DFT results

| crystal | symmetry | system | theory | result |
|---|---|---|---|---|
| CaNiSn | P4/nmm, no. 129 | - | vdW-DF3-opt2 | electronic DOS in a window of about ±0.2 eV centered on the Fermi energy 0.739 states/eV per atom |
| LiSe<sub>2</sub>Zr | P-3m1, no. 164 | uniaxial strain ε = -0.75% along [0001] | TM | electronic DOS in a window of about ±0.2 eV centered on the Fermi energy 0.395 states/eV per atom; average band velocity magnitude at E<sub>F</sub> 5.293 10⁵ m/s; total energy per atom referenced to zero strain 0.353 meV atom⁻¹; longitudinal stress in uniaxial tension (+) or compression (−) -0.645 GPa |